Computed values

## rubidium neptunium fluoride Rb2NpF6 (P-31m)
HSE06 results
computed lowest direct bandgap: 4.21 eV

## C3H6N4O (P2_1/c)
r²SCAN+SOC results
spin-splitting energy ΔE (VB): 0.00 meV
coefficient α of the SOC-induced valence-band spin splitting: 0.00 eV Å
spin-splitting energy ΔE (CB): 0.00 meV
spin-splitting coefficient α_CB: 0.00 eV Å